Calculated properties

At the r²SCAN level, NiAu$_{2}$Zn (Fm$\bar{3}$m) shows a mean atoms-in-molecules (AIM) charge on Ni of 0.29 e, a mean atoms-in-molecules (AIM) charge on Au of -0.48 e and a mean atoms-in-molecules (AIM) charge on Zn of 0.68 e.

According to r2SCAN+rVV10, NaB$_{3}$H$_{8}$ (Pmn2$_{1}$) has a mean atoms-in-molecules (AIM) charge on Na of 0.90 e, a mean atoms-in-molecules (AIM) charge on B of 1.39 e and a mean atoms-in-molecules (AIM) charge on H of -0.64 e.

At the r2SCAN+rVV10 level, NaAgSn$_{2}$Cl$_{6}$ (R3) shows a mean atoms-in-molecules (AIM) charge on Na of 0.88 e, a mean atoms-in-molecules (AIM) charge on Ag of 0.63 e, a mean atoms-in-molecules (AIM) charge on Sn of 1.33 e and a mean atoms-in-molecules (AIM) charge on Cl of -0.69 e.

According to r2SCAN+U+rVV10, Fe2SnBr8 (C2/m) has a mean atoms-in-molecules (AIM) charge on Fe of 1.40 e, a mean atoms-in-molecules (AIM) charge on Sn of 1.24 e and a mean atoms-in-molecules (AIM) charge on Br of -0.50 e.

At the r²SCAN level, Y$_{3}$Cu$_{2}$Ge$_{3}$ (Cmcm) shows a mean atoms-in-molecules (AIM) charge on Y of 1.57 e, a mean atoms-in-molecules (AIM) charge on Cu of -0.45 e and a mean atoms-in-molecules (AIM) charge on Ge of -1.27 e.

At the r2SCAN+rVV10 level, HoBi (Fm$\bar{3}$m) shows a mean atoms-in-molecules (AIM) charge on Ho of 1.62 e and a mean atoms-in-molecules (AIM) charge on Bi of -1.62 e.

At the r²SCAN level, SrPdAu (Imma) shows a mean atoms-in-molecules (AIM) charge on Sr of 1.34 e, a mean atoms-in-molecules (AIM) charge on Pd of -0.59 e and a mean atoms-in-molecules (AIM) charge on Au of -0.75 e.

At the r2SCAN+rVV10 level, Hg₂CdGeF₆ (C2/m) shows a mean atoms-in-molecules (AIM) charge on Hg of 0.25 e, a mean atoms-in-molecules (AIM) charge on Cd of 1.25 e, a mean atoms-in-molecules (AIM) charge on Ge of 2.79 e and a mean atoms-in-molecules (AIM) charge on F of -0.76 e.

According to r²SCAN, Hf3As (C2/c) has a mean atoms-in-molecules (AIM) charge on Hf of 0.65 e and a mean atoms-in-molecules (AIM) charge on As of -1.95 e.

At the r²SCAN level, BiTaW$_{2}$O$_{10}$ (Amm2) shows a mean atoms-in-molecules (AIM) charge on Bi of 1.97 e, a mean atoms-in-molecules (AIM) charge on Ta of 3.08 e, a mean atoms-in-molecules (AIM) charge on W of 3.17 e and a mean atoms-in-molecules (AIM) charge on O of -1.14 e.

According to r²SCAN, La2Rh4PtB4 (Fmmm) has a mean atoms-in-molecules (AIM) charge on La of 1.56 e, a mean atoms-in-molecules (AIM) charge on Rh of -0.45 e, a mean atoms-in-molecules (AIM) charge on Pt of -0.88 e and a mean atoms-in-molecules (AIM) charge on B of -0.11 e.

At the r2SCAN+rVV10 level, C$_{6}$H$_{8}$N$_{10}$O$_{10}$ (P$\bar{1}$) shows a mean atoms-in-molecules (AIM) charge on C of 1.12 e, a mean atoms-in-molecules (AIM) charge on H of 0.51 e, a mean atoms-in-molecules (AIM) charge on O of -0.65 e and a mean atoms-in-molecules (AIM) charge on N of -0.43 e.

According to r2SCAN+rVV10, K$_{4}$La$_{3}$NpTe$_{8}$ (R$\bar{3}$m) has a mean atoms-in-molecules (AIM) charge on K of 0.80 e, a mean atoms-in-molecules (AIM) charge on La of 1.76 e, a mean atoms-in-molecules (AIM) charge on Np of 1.70 e and a mean atoms-in-molecules (AIM) charge on Te of -1.27 e.

According to r2SCAN+U, RbNp$_{2}$Cl$_{11}$ (Ibam) has a mean atoms-in-molecules (AIM) charge on Rb of 0.91 e, a mean atoms-in-molecules (AIM) charge on Np of 2.41 e and a mean atoms-in-molecules (AIM) charge on Cl of -0.52 e.

According to r2SCAN+rVV10, LaCeN$_{2}$I (P2$_{1}$/m) has a mean atoms-in-molecules (AIM) charge on La of 1.86 e, a mean atoms-in-molecules (AIM) charge on Ce of 1.97 e, a mean atoms-in-molecules (AIM) charge on N of -1.54 e and a mean atoms-in-molecules (AIM) charge on I of -0.75 e.

According to r²SCAN, Nb3Al2 (P4/mbm) has a mean atoms-in-molecules (AIM) charge on Nb of 0.24 e.

At the r2SCAN+U level, Ca$_{3}$Cd$_{3}$CoO$_{8}$ (R$\bar{3}$m) shows a mean atoms-in-molecules (AIM) charge on Ca of 1.55 e, a mean atoms-in-molecules (AIM) charge on Cd of 1.24 e, a mean atoms-in-molecules (AIM) charge on Co of 1.65 e and a mean atoms-in-molecules (AIM) charge on O of -1.25 e.

At the r²SCAN level, Cu4SnS4 (Pnma) shows a mean atoms-in-molecules (AIM) charge on Cu of 0.52 e, a mean atoms-in-molecules (AIM) charge on Sn of 1.46 e and a mean atoms-in-molecules (AIM) charge on S of -0.88 e.

At the r2SCAN+rVV10 level, NiCrSe$_{4}$ (P2/m) shows a mean atoms-in-molecules (AIM) charge on Ni of 0.49 e, a mean atoms-in-molecules (AIM) charge on Cr of 1.20 e and a mean atoms-in-molecules (AIM) charge on Se of -0.42 e.

At the r²SCAN level, Li$_{4}$ScSbO$_{6}$ (C2) shows a mean atoms-in-molecules (AIM) charge on Li of 0.90 e, a mean atoms-in-molecules (AIM) charge on Sc of 2.07 e, a mean atoms-in-molecules (AIM) charge on Sb of 2.99 e and a mean atoms-in-molecules (AIM) charge on O of -1.45 e.

At the r²SCAN level, EuPt$_{2}$As$_{2}$ (P4/nmm) shows a mean atoms-in-molecules (AIM) charge on Eu of 1.47 e, a mean atoms-in-molecules (AIM) charge on Pt of -0.70 e and a mean atoms-in-molecules (AIM) charge on As of -0.03 e.

At the r2SCAN+rVV10 level, HfPoSe$_{4}$ (P2/m) shows a mean atoms-in-molecules (AIM) charge on Hf of 2.10 e, a mean atoms-in-molecules (AIM) charge on Po of 1.18 e and a mean atoms-in-molecules (AIM) charge on Se of -0.82 e.

At the r2SCAN+rVV10 level, Cs$_{2}$TeI$_{4}$Cl$_{2}$ (I4/mmm) shows a mean atoms-in-molecules (AIM) charge on Cs of 0.85 e, a mean atoms-in-molecules (AIM) charge on Te of 1.22 e, a mean atoms-in-molecules (AIM) charge on I of -0.42 e and a mean atoms-in-molecules (AIM) charge on Cl of -0.62 e.

According to r²SCAN, Sc$_{5}$Cu$_{2}$ (C2/c) has a mean atoms-in-molecules (AIM) charge on Sc of 1.19 e and a mean atoms-in-molecules (AIM) charge on Cu of -2.78 e.

According to r²SCAN, Sc$_{2}$Ni$_{3}$Pd$_{3}$ (Pmmm) has a mean atoms-in-molecules (AIM) charge on Sc of 1.59 e, a mean atoms-in-molecules (AIM) charge on Ni of -0.32 e and a mean atoms-in-molecules (AIM) charge on Pd of -0.74 e.

According to r²SCAN, Ba$_{3}$IrC$_{4}$ (C2/m) has a mean atoms-in-molecules (AIM) charge on Ba of 1.33 e, a mean atoms-in-molecules (AIM) charge on Ir of -0.63 e and a mean atoms-in-molecules (AIM) charge on C of -0.84 e.

According to r2SCAN+rVV10, Rb$_{2}$HgTe$_{2}$ (Ibam) has a mean atoms-in-molecules (AIM) charge on Rb of 0.79 e, a mean atoms-in-molecules (AIM) charge on Hg of 0.09 e and a mean atoms-in-molecules (AIM) charge on Te of -0.84 e.

At the r²SCAN level, Ca$_{2}$Ni$_{2}$Zn$_{15}$ (R$\bar{3}$m) shows a mean atoms-in-molecules (AIM) charge on Ca of 1.37 e, a mean atoms-in-molecules (AIM) charge on Ni of -0.28 e and a mean atoms-in-molecules (AIM) charge on Zn of -0.14 e.

At the r²SCAN level, SrSnS$_{2}$F (P4/nmm) shows a mean atoms-in-molecules (AIM) charge on Sr of 1.63 e, a mean atoms-in-molecules (AIM) charge on Sn of 1.32 e, a mean atoms-in-molecules (AIM) charge on S of -1.05 e and a mean atoms-in-molecules (AIM) charge on F of -0.85 e.

At the r²SCAN level, Y3IrSe2 (Fddd) shows a mean atoms-in-molecules (AIM) charge on Y of 1.77 e, a mean atoms-in-molecules (AIM) charge on Ir of -2.38 e and a mean atoms-in-molecules (AIM) charge on Se of -1.47 e.

At the r2SCAN+rVV10 level, Cs$_{2}$IF (P4/nmm) shows a mean atoms-in-molecules (AIM) charge on Cs of 0.85 e, a mean atoms-in-molecules (AIM) charge on I of -0.81 e and a mean atoms-in-molecules (AIM) charge on F of -0.88 e.

According to r²SCAN, Cs$_{2}$UO$_{2}$(P$_{2}$O$_{7}$) (Pmmn) has a mean atoms-in-molecules (AIM) charge on Cs of 0.92 e, a mean atoms-in-molecules (AIM) charge on U of 3.10 e, a mean atoms-in-molecules (AIM) charge on P of 3.86 e and a mean atoms-in-molecules (AIM) charge on O of -1.41 e.